{"formula": "Sc2CO", "sg": "R-3m, #166", "case": "neutral point defect V_Sc, 28-atom simulation cell", "xc": "DFT-r2SCAN", "mean outward shift of the defect site's first shell of neighbours [Å]": 0.143, "largest shift of a host atom [Å]": 0.200}
{"formula": "beta-indium monoselenide", "case": "freestanding sheet, N = 2 layers", "xc": "r2SCAN+D3(BJ)-ATM", "ionization energy [eV]": 5.92}
{"formula": "manganese disulfide", "sg": "P-1, #2", "case": "freestanding sheet, 1L nanosheet", "xc": "PBE+D3(BJ)", "hole mass (harmonic mean over directions) [m_e]": 1.851}
{"formula": "YScFe4", "sg": "F-43m, #216", "xc": "DFT-PBEsol", "lattice constant a [Å]": 6.982}
{"formula": "SnPtS2Se2", "sg": "C2/m, #12", "xc": "PET-OMat-S+D3(BJ) (machine-learned potential)", "energy of formation [eV/atom]": -0.42}
{"formula": "Al7Te10", "sg": "R32", "case": "neutral Li interstitial, 34-atom cell, Te-rich", "xc": "SCAN", "remark": "doubtful: it includes the strain energy of another functional's geometry", "defect formation energy [eV]": -0.45}
{"formula": "ZnO", "sg": "F-43m", "xc": "DFT-PBEsol", "bulk modulus [GPa]": 145, "observed": "ZnO (wurtzite, P63mc): bulk modulus 142.4 GPa"}
{"formula": "monoclinic aluminum niobate(001) surface", "sg": "C2/m, #12", "case": "18.5 Å slab", "xc": "HSE06@PBE", "electron affinity [eV]": 2.86}